First-principles data

Crystal  Space group  Functional  Remark  Result
In12Ga11Si2P23  #8  r²SCANh  -  cell volume per atom 23 A^3/atom
Be8Ge8BiP15(010)  #1  r²SCAN  may be polar  surface energy per unit area 1.0 J/m2
K2BaIrO4  #119  r²SCAN  -  cell volume per atom 18 A^3/atom
ZnNiGeO4  #91  r²SCAN+U  -  G-modulus 83 GPa; Young's modulus 218 GPa
ZnBe2SeS2  Cmc21  r²SCAN+rVV10  -  formation energy from the elements -1.1 eV per atom
Mg4NiO5  #43  r²SCAN+U  -  formation energy from the elements -2.6 eV per atom
Rb6K2Na3InAl4F24  #166  HSE  -  calculated E_gap with SO coupling 4.97 eV
Li3SbAs2O9  #147  r²SCAN+rVV10  -  m*_DOS,e 0.64 m_e; m*_DOS,h 13.96 m_e; smallest splitting between the lowest and next conduction bands near the conduction band minimum 0.49 eV; electron effective mass in the lightest direction 0.49 m_e; largest principal value of the conduction-band effective mass tensor 1.46 m_e; splitting between the spin-up and spin-down conduction band minima 0.00 eV
Mo17TcS36  Amm2  r²SCAN+rVV10  -  net magnetic moment μ 0.0 Bohr magnetons per atom
CuHf3V8O24  #2  HSE  -  calculated smallest direct band-gap energy Eg,dir 2.75 eV; ρ 4.85 g/cm^3; E_compound − E_competing phases 40 meV/atom
ordered Sn0.125Ge0.875  #215  r²SCAN+rVV10  -  formation energy from the elements 0.0 eV per atom
VAlSi30C32  #215  r²SCAN+rVV10  -  G-modulus 188 GPa; Young's modulus 441 GPa